First-principles data

When the reaction Se-Se + H2 → Se-H + H-Se of one molecule with one Se-Se bond in a-As2Se3 (at one 2.37 Å bond picked as typical, with the attacked Se bonded to 1 Se and 1 As, and the leaving Se to 1 Se and 1 As at an angle of 101° to the bond, in the product) is calculated with r2SCAN+rVV10 (remark: a learned potential made the glass), the attacked-Se Bader charge is -0.09 e, the leaving Se Bader charge is -0.14 e, the Bader charge q of the attacking H from the incoming molecule is -0.05 e and the net Bader charge on the transferring H is -0.01 e.